Calculated properties

GGA-PBE run on ZnLa2P2Te in P-6m2 finished: conduction-band effective mass = 0.61 mₑ
PET-OMat-S (machine-learned potential) run on monoclinic MgO3Zn2 in C2/m, No. 12, -0.8% [100] uniaxial strain finished: E_strained − E_unstrained = 0.433 meV atom⁻¹, σ (uniaxial, tension positive) = -1.689 GPa
GGA-PBE run on α-quartz germanium dioxide finished: heat of formation = -1.61 eV atom⁻¹; vs experiment: formation enthalpy -132.2 kcal/mol (hexagonal, 298 K)
SevenNet-l3i5 (machine-learned potential) run on monoclinic As5In2Lu3 in C2/m, No. 12 finished: shear modulus (VRH average) = 29.18 GPa, Hill-averaged Young's modulus = 76.88 GPa, Voigt-Reuss-Hill Poisson ratio ν_VRH = 0.317, isotropic aggregate V_P = 3.702 km s⁻¹, v_t (polycrystal) = 1.915 km s⁻¹, Debye characteristic temperature from elastic data = 222.6 K
GFN1-xTB (tight binding) run on trigonal ordered TiS1.5Se0.5 in P3m1, No. 156 (remark: doubtful: it relaxed to a cell whose proportions differ from the given one's by over 8%) finished: average volume per atom = 17.5 A^3/atom
GGA-PBEsol run on monoclinic CuLaS2 in P2_1/c, No. 14 finished: conduction-band effective mass = 0.47 mₑ
PET-OMat-S (machine-learned potential) run on hexagonal boron nitride in P-6m2, No. 187 (remark: doubtful: it includes the strain energy of another functional's geometry) finished: total energy with respect to the P63/mmc structure = -9.17 meV atom⁻¹
GGA-PBE run on monoclinic ordered TiSi0.5Ge0.5 in P2/m, No. 10, +3% biaxial strain parallel to (001), zero out-of-plane strain finished: mean density of states in a window of roughly ±0.2 eV centred on E_F = 0.579 states/eV per atom, E_strained − E_unstrained = 24.05 meV atom⁻¹, average in-plane stress (σ_xx + σ_yy)/2 (tensile > 0) = 7.569 GPa
EAM (force field) run on orthorhombic Fe2Ni2Pd3Pt in Pmm2, No. 25 finished: compression modulus = 166 GPa
GGA-PBE run on 19H-silicon carbide in P3m1, No. 156 finished: calculated lowest direct band-gap energy E_dir = 3.108 eV; vs experiment: SiC (3C, F-43m): smallest direct gap 6.0 eV (298 K)
PBE+D3(BJ) run on rhombohedral indium monoselenide in R3m, No. 160, +0.75% (0001) biaxial strain finished: ε_⊥ (normal to the (0001) plane) = -0.599 %
GGA-PBE run on orthorhombic Co7Hf4In15Ti4 in Imm2, No. 44 finished: total magnetic moment per atom = 0.00 μB per atom